First-principles data

formula & symmetry & system & theory & theoretical band gap [eV] & expt. \\
\hline
tetragonal Ge2 N4 Si1 & I$\bar{4}$2d & ε_[001] = -1%, uniaxial & HSE & 4.34 & - \\
orthorhombic F1 Sc1 Se1 & Pmmn & - & GW (G0W0 from HSE06) & 2.92 & - \\
CoMoSe4 & P2/c & - & AM05 & 0.00 & - \\
In7GaSe4S4 & P3m1 & +1.5% biaxial strain in the (0001) plane & HSE06+D3(BJ) & 1.12 & - \\
tetragonal Cl2 Rb1 & I4/mmm & +3% equibiaxial strain in (110) & r²SCAN+D3(BJ) & 2.79 & - \\
monoclinic Ag4 Ge2 Hg1 O7 & Cc & - & B1WC & 0.85 & - \\
BaOsGeO6 & P-31c & - & GW (G0W0 from HSE06) & 2.22 & - \\
3R-Nb$_{2}$CS$_{2}$ & - & ε_[11$\bar{2}$0] = +0.8%, uniaxial & mBEEF & 0.00 & unstrained Nb2CS2 (MXene): band gap 0 eV (a metal, no gap) \\
trigonal N3 Y2 Zr1 & P$\bar{3}$m1 & - & HSE & 0.00 & - \\
monoclinic I4 In2 Sn1 & C2/m & - & DD-RSH-CAM & 2.12 & - \\
LuHI2 & P63/mmc & +1.6% uniaxial strain along [11-20], other dimensions held & HLE17 & 4.19 & - \\
C20H10N2 & P-1 & at 2 GPa & RS-DDH & 1.93 & - \\
tetragonal Cu1 Ga1 Ni1 Pt1 & P4/nmm & - & GGA-PBEsol & 0.00 & - \\
BaPt3Cu2 & P6/mmm & +2.4% uniaxial strain along [0001], other dimensions held & HSE & 0.00 & - \\
tetragonal Cu2 In2 O2 S1 Se1 & P4mm & - & r²SCAN+D3(BJ) & 0.00 & - \\
tetragonal Bi2 Ge1 Hg1 & I$\bar{4}$2d & - & HSE & 0.00 & - \\